{"compound": "Ti₂MoSiGe₅", "space_group": "C2", "method": "optB88-vdW", "remark": "doubtful: it includes the strain energy of another functional's geometry", "E_f [eV atom⁻¹]": -0.3}
{"compound": "CaCuTe₂", "space_group": "P4/mmm", "method": "HSE06 hybrid DFT", "remark": "doubtful: it includes the strain energy of another functional's geometry", "E_f [eV atom⁻¹]": -0.7}
{"compound": "Mg6OsS6O2", "space_group": "I4/mmm", "method": "TM", "E_f [eV atom⁻¹]": -1.3}
{"compound": "Zr₅W₃", "space_group": "P4/mmm", "method": "LAK", "remark": "doubtful: it includes the strain energy of another functional's geometry", "E_f [eV atom⁻¹]": 0.3}
{"compound": "Ba₄Co", "space_group": "Pm3̄m", "method": "MS-B86bl", "E_f [eV atom⁻¹]": 0.3}
{"compound": "Fe₂MnPd", "space_group": "Fm3̄m", "method": "HSE06 hybrid DFT", "remark": "doubtful: the cells may be in different spin or electronic states, so their differences needn't come from the stated change", "E_f [eV atom⁻¹]": 0.0}
{"compound": "Ti6Ga2C", "space_group": "P4/mmm", "method": "r2SCAN meta-GGA", "E_f [eV atom⁻¹]": -0.5}
{"compound": "W₃InO₉", "space_group": "P6mm", "method": "HSE06 hybrid DFT", "remark": "doubtful: it includes the strain energy of another functional's geometry", "E_f [eV atom⁻¹]": -2.0}